Ag2 Ba1 (Cmmm, orthorhombic) | DFT-PBEsol | density 6.924 g/cm³ | mean distance to the nearest neighbour 3.009 Å | lattice constant a 4.797 Å | lattice constant b 8.309 Å | lattice constant c 4.248 Å | mean distance from the Ag site to its 4 nearest neighbours 2.950 Å
Bi1 La1 Rb2 S4 (P2/m, monoclinic) | SevenNet-l3i5 (machine-learned potential) (remark: without LO-TO splitting) | highest zone-center phonon 242 cm-1
YIrGe2 (Cmcm) | DFT-PBEsol | volume 19.0 Å³/atom
Fe2 Mn1 Ni2 Pd1 (Pmmm, orthorhombic), at 4.5 GPa | DFT-PBEsol | lattice constant a 2.546 Å | lattice constant b 3.534 Å | lattice constant c 7.587 Å | density 9.498 g/cm³ | mean distance to the nearest neighbour 2.445 Å | shortest distance from Pd to its first shell of neighbours 2.546 Å
S2 Sn1 Sr1 (Amm2, orthorhombic) | RPA@r²SCAN (remark: doubtful: it includes the strain energy of another functional's geometry) | formation energy -1.52 eV/atom
Cd2HgZnSe4 (Imm2) | DFT-r2SCAN | theoretical band gap 0.55 eV
Ca1 Fe1 Ge2 Ir1 (I-4m2, tetragonal) | PBEsol+SOC | density of states within about 0.2 eV of the Fermi level 0.719 states/eV per atom | largest spin moment on one atom 0.886 μB | largest orbital moment on one atom, in size 0.013 μB
Ca1 Ge1 Pd1 (P2_1/c, monoclinic) | MACE-MPA-0 (machine-learned potential) (remark: without LO-TO splitting) | highest zone-center phonon 219 cm-1
W2MnRu3 (P4/mmm) | WC (remark: not the ground state) | density of states within about 0.2 eV of the Fermi level 0.998 states/eV per atom | spin polarisation near the Fermi level 0.78 %
B8 AlAs, +2% biaxial strain in the (0001) plane | DFT-HSE06 | theoretical band gap 0.00 eV [lab value: unstrained AlAs (F-43m): band gap 2.16 eV (approximate)]
C14H10N4S4 (C2/m) | r²SCAN+D3(BJ) | density 1.735 g/cm³ | mean distance to the nearest neighbour 1.203 Å | lattice constant a 27.46 Å | lattice constant b 3.237 Å | lattice constant c 7.935 Å | β of the conventional cell 100.2 °
CoNi (R-3m), at 9 GPa | DFT-r2SCAN | theoretical band gap 0.00 eV